B substituting for Si at the (110) twin boundary in MnP-type NiSi, one solute atom per 0.68 nm²
functional: RPBE
remark: not checked against measurements
minimum segregation energy over all sites, relative to a substitutional site in bulk NiSi (negative if bound): -0.33 eV